Calculated properties

## underdense amorphous InGaZnO₄ of density 5.53 g/cm³, Zn atom (neighbours O at 1.93, 1.94 and 2.07 Å; H at 1.76 Å; nearest metal In at 2.84 Å; 1.76 Å from the defect) at interstitial H (charge -1; as H on metal; nearest metals Zn at 1.8 Å, In at 1.9 Å, Zn at 2.5 Å, Ga at 2.8 Å and In at 3.1 Å)
r²SCAN ΔSCF results
remark: not checked against measurements; a learned potential made the glass; usually not the lowest form at this charge; without the cell's charged background, about 0.2 eV higher per unit of positive charge
core-electron binding energy shift ΔCEBE of Zn 2p from the Zn mean in the defect-free film: -0.17 eV